Within HSE06, the Pd2Ta (100) surface (#71) (5.7 Å thick film) (remark: doubtful: it includes the strain energy of another functional's geometry) is found to have a γ_surf of 2.34 J m-2. the MgBa2SO6 (110) surface (#225) (11.0 Å thick film) was studied in PET-MAD-S 1.6+D3(BJ) (machine-learned potential), where its γ_surf equals 1.48 J m-2. Within HSE06, the Ga5Co6Fe (010) surface (#65) (18.1 Å thick film) (remark: doubtful: it includes the strain energy of another functional's geometry) is found to have a γ_surf of 1.01 J m-2. The (001) surface of Y4CuIn (P21/m) (8.4 Å film) was studied in HISS (remark: doubtful: it includes the strain energy of another functional's geometry), where its γ_surf equals 1.25 J m-2. Within BEEF-vdW, the Sn2AgMgSr (100) surface (#119) (6.9 Å thick film) (remark: doubtful: it includes the strain energy of another functional's geometry) is found to have a γ_surf of 0.76 J m-2. the Ga3NP2 (010) surface (#44) (21.9 Å thick film) was studied in LDA (remark: doubtful: it includes the strain energy of another functional's geometry), where its γ_surf equals 1.03 J m-2. Within BEEF-vdW, the (101) surface of Ba3Ni2O6 (I4/mmm) (11.4 Å film) (remark: doubtful: it includes the strain energy of another functional's geometry) is found to have a γ_surf of 0.65 J m-2. Within HISS, the RhNb4Ta3 (110) surface (#123) (11.5 Å thick film) (remark: doubtful: it includes the strain energy of another functional's geometry) is found to have a γ_surf of 2.62 J m-2. The (11-20) surface of CaHfO3 (R-3) (8.3 Å film) was studied in LDA (remark: doubtful: it includes the strain energy of another functional's geometry), where its γ_surf equals 1.52 J m-2. Within optPBE-vdW, the Ga2RuY6 (10-10) surface (#189) (6.7 Å thick film) (remark: doubtful: it includes the strain energy of another functional's geometry) is found to have a γ_surf of 1.14 J m-2. the Mn6ZrGe6 (10-11) surface (#191) (3.8 Å thick film) was studied in r2SCAN (remark: doubtful), where its γ_surf equals 1.27 J m-2. Within r2SCAN+rVV10, the (110) surface of AuNiSb (F-43m) (10.6 Å film) is found to have a γ_surf of 1.19 J m-2. the GaZnCa6 (100) surface (#139) (10.5 Å thick film) was studied in HSE06 (remark: doubtful: it includes the strain energy of another functional's geometry), where its γ_surf equals 0.54 J m-2. the Zr8C3N2 (110) surface (#12) (16.7 Å thick film) was studied in r2SCAN, where its γ_surf equals 2.16 J m-2. Within vdW-DF2, the ZnAu4Ge (010) surface (#70) (6.7 Å thick film) (remark: doubtful: it includes the strain energy of another functional's geometry) is found to have a γ_surf of 0.15 J m-2. the Ni3Fe2Mn (100) surface (#12) (11.1 Å thick film) was studied in SOGGA (remark: doubtful: it includes the strain energy of another functional's geometry), where its γ_surf equals 2.69 J m-2. Within PBEsol, the (100) surface of Ni8P (I4/mmm) (10.9 Å film) is found to have a γ_surf of 2.64 J m-2. Within PBEsol, the (001) surface of IrSbAs (P21/c) (14.7 Å film) is found to have a γ_surf of 1.31 J m-2. Within r2SCAN, the (10-10) surface of Pt2AuSn6 (P-31m) (17.3 Å film) is found to have a γ_surf of 0.92 J m-2. Within PBEsol, the (11-20) surface of SrCu2Se2 (P-3m1) (8.2 Å film) is found to have a γ_surf of 0.45 J m-2. The (100) surface of Co7Pt3 (C2/m) (12.8 Å film) was studied in r2SCAN, where its γ_surf equals 2.24 J m-2. Within HSE03, the CuV9 (010) surface (#65) (7.9 Å thick film) (remark: doubtful: it includes the strain energy of another functional's geometry) is found to have a γ_surf of 2.45 J m-2. the GaRhFeZr (110) surface (#216) (4.3 Å thick film) was studied in MACE-MPA-0 (machine-learned potential), where its γ_surf equals 1.56 J m-2. Within WC, the (110) surface of Ni2GaSi (P4/mmm) (3.9 Å film) (remark: doubtful: it includes the strain energy of another functional's geometry) is found to have a γ_surf of 1.38 J m-2.